Computed values

* oxygen interstitial near the heterointerface of an amorphous ZrO2 film on amorphous Al2O3, located 4.4 Å inside the amorphous ZrO2 layer from interface 2, coordinated by 2 O + 1 Zr at charge +2 and by 3 Zr at charge -2: hybrid DFT (HSE06) (remark: one site in one model; a metastable level; includes a wider rearrangement of the stack; the defect moves or rebonds away from this site; its depth differs with its charge; this method missed its lab check) (-1/-2) charge transition level above the a-ZrO2 VBM 1.59 eV, separation between the amorphous ZrO2 conduction-band edge and the -1/-2 trap level, EC − Et 3.47 eV, (-1/-2) charge transition level above the a-Al2O3 VBM 1.21 eV, separation between the amorphous Al2O3 conduction-band edge and the -1/-2 trap level, EC − Et 4.23 eV